Calculated properties

Mo(110), with half a layer of O in threefold hollows (2×1), surface Mo atom (bonded to H, O and 10 Mo, and to S of the adsorbate; 1.1 Å below the adsorbate-free surface's top heavy atom) beside reacted EtSH (split into C2H5S (on Mo) and H (on Mo)), coverage 0.89 per nm²; r2SCAN+rVV10 (remark: other products may be lower); bond length Mo-H: 1.85 Å; bond length Mo-O: 2.12 Å; shortest bond length Mo-Mo: 2.65 Å; longest bond length Mo-Mo: 3.25 Å; bond length Mo-S (to the adsorbate): 2.46 Å